With DFT (PBEsol), we obtain for Ti2W2Co2CuPt (Fmmm) a calculated band gap of 0.00 eV.
With WC, we obtain for ordered Mg0.625Hg0.375S (#156) a calculated band gap of 0.84 eV.
With DFT (PBEsol), we obtain for Au2LaSrP2 (#164) a calculated band gap of 0.00 eV.
With LAK, we obtain for Si7C (#115) ((110) biaxial strain, ε = -0.8%) a calculated band gap of 0.20 eV.
Calculations on CuPdRhZr (#47) with LDA (VWN) yield a calculated band gap of 0.00 eV.
With HSE06 hybrid DFT, we obtain for zinc-blende GaSb (#216) (at 3 GPa) a calculated band gap of 1.18 eV. When GaSb (zincblende, F-43m) at ambient pressure is measured, the band gap is 0.73 eV (300 K).
Calculations on h-BN (#194) (ε_[11-20] = +1%, uniaxial) with r²SCAN+rVV10 yield a calculated band gap of 4.70 eV. Experimentally, unstrained BN (hexagonal, P63/mmc) has a band gap of 6.4 eV (approximate).
Calculations on PdSrH4 (#71) with evGW0@PBEsol yield a calculated band gap of 2.92 eV.
Calculations on CuC2N3 (#63) with DFT-LDA yield a calculated band gap of 1.94 eV.
Calculations on zinc-blende GaAs (ε_[001] = +3%, uniaxial) with r2SCAN meta-GGA yield a calculated band gap of 0.74 eV. Measurements on unstrained GaAs (sphalerite, F-43m) find a band gap of 1.42 eV (298 K).
With HSEsol, we obtain for SnNi2MnN (#123) a calculated band gap of 0.00 eV.
Calculations on WNiP2 (#194) with r²SCAN+rVV10 yield a calculated band gap of 0.00 eV.